{"formula": "hafnium niobium carbide (HfNb4C5)", "sg": "R-3m", "xc": "MACE-MPA-0 (machine-learned potential)", "stiffness matrix element C44 [GPa]": 208.9, "VRH Poisson's ratio": 0.261, "v_L (polycrystal) [km/s]": 8.025, "polycrystalline shear wave velocity [km/s]": 4.564, "Debye temperature from elastic wave velocities [K]": 667.2}
{"formula": "cadmium zinc telluride (Cd2ZnTe3)", "sg": "Cc", "xc": "DFT-PBEsol", "mass per unit volume [g/cm^3]": 5.837, "mean distance to the closest neighbouring atom [angstrom]": 2.689, "unit cell dimension a [angstrom]": 7.764, "cell length b [angstrom]": 13.48, "c-axis lattice parameter [angstrom]": 7.751, "β (conventional cell) [deg]": 109.3}
{"formula": "WMo3S4Se4", "sg": "P3m1", "case": "+2% biaxial strain parallel to (0001)", "xc": "r²SCAN+rVV10", "remark": "doubtful: the gap is so narrow that the bands may be inverted", "orientationally averaged effective hole mass (harmonic average) [m0]": 0.798}
{"formula": "ZnSiP2", "sg": "P4/mmm", "xc": "DFT (r2SCAN)", "remark": "doubtful: it includes the strain energy of another functional's geometry", "formation energy from the elements [eV per atom]": 0.60, "experimental value": "ZnSiP2 (I-42d): formation enthalpy = -123.9 kJ/mol"}
{"formula": "intermetallic Fe2Co3Ni3", "sg": "Pmmm", "xc": "DFT-PBEsol", "density of states N(E) averaged over approximately E_F ± 0.2 eV [states/eV per atom]": 0.824, "spin polarization near the Fermi level [%]": -54.02, "maximum spin magnetic moment on a single atom [μ_B]": 2.661}
{"formula": "cadmium manganese sulfide (CdMnS2)", "sg": "Cm", "case": "-2.4% [010] uniaxial strain", "xc": "mBJ", "maximum spin magnetic moment on a single atom [μ_B]": 4.348}
{"formula": "smithsonite (ZnCO3)", "sg": "R-3c", "case": "at a pressure of 15 GPa", "xc": "HSE06@PBE", "calculated electronic band gap [eV]": 6.08}
{"formula": "Ga3AlAs4", "sg": "Pmm2", "case": "+1% uniaxial strain along [100]", "xc": "GFN1-xTB (tight binding)", "atomic volume [A^3/atom]": 23.5}
{"formula": "Cu2SSe", "sg": "P3m1", "case": "ε_biax = +1.5% in the (0001) plane, all other strains zero", "xc": "PET-OMat-S (machine-learned potential)", "strain energy [meV/atom]": 4.963, "⟨σ_∥⟩ (tension positive) [GPa]": 2.764}
{"formula": "GeSi3C3Sn", "sg": "C2", "case": "+1.5% biaxial strain in the (001) plane", "xc": "PET-OMAD-S (machine-learned potential)", "atomic volume [A^3/atom]": 14.0}
{"formula": "cinnabar HgTe", "sg": "P3_121", "case": "at a pressure of 3 GPa", "xc": "hybrid DFT (HSE06)", "calculated smallest valence-to-conduction band gap at the same k-point [eV]": 1.059, "experimental value": "HgTe (zincblende, F-43m) at ambient pressure: band gap = 0.0 eV (298 K, zero-gap, direct)"}
{"formula": "platinum nickel silicide (PtNi3Si4)", "sg": "Pmc2_1", "case": "+1% [100] uniaxial strain", "xc": "DFT-PBE", "density of states N(E) averaged over approximately E_F ± 0.4 eV [states/eV per atom]": 0.273, "uniaxial stress (tension positive) [GPa]": 1.087}